Calculated properties

| crystal | system | method | remark | log10 of the reverse rate constant in s⁻¹ (250 °C) | log10 of the reaction probability per collision (250 °C) |
|---|---|---|---|---|---|
| bare W(110) surface | reaction Zr(NMe2)4 → C8H23N4Zr* + H* (by C-H scission; Zr(NMe2)4 = tetrakis(dimethylamido)zirconium) at a full inhibitor layer of aniline (bound by aniline → C6H6N* + ½ H2; 2.0 per nm²), 1.48 nm² periodic slab, gas held at 10 Pa | transition-state theory on rev-vdW-DF2//r2SCAN+rVV10 | not checked against measurements; with estimated vibrations | 4.7 | -7.2 |